DFT results

HgMoO4 (space group C2/c), holes / HSE06+SOC / peak thermoelectric power factor per relaxation time at 300 K 12 ×10¹⁰ W/(m K² s) / peak thermoelectric power factor per relaxation time at 600 K 32 ×10¹⁰ W/(m K² s) / peak thermoelectric power factor per relaxation time at 900 K 45 ×10¹⁰ W/(m K² s)